one additional N atom incorporated in an amorphous Ru₇₂B₂₈ matrix, one simulation cell, preferred (lowest-energy) site, with Ru at 1.98, 1.99, 2.02, 2.03, 2.05 Å
functional: DFT (r2SCAN)
remark: a most stable site has a host atom moved to another place, and a lower one may have been missed; a learned potential made the glass
vibrational frequency of N in the fixed host (lowest of three modes): 492 cm⁻¹
vibrational frequency of N in the fixed host (middle of three modes): 551 cm⁻¹
vibrational frequency of N in the fixed host (highest of three modes): 632 cm⁻¹

CdSe (cadmium selenide) [P6₃mc], wurtzite, uniaxial tension along [21̄1̄0], all other stress components relaxed
functional: DFT (PBEsol)
remark: not checked against measurements
engineering tensile strain at the peak stress: 20 %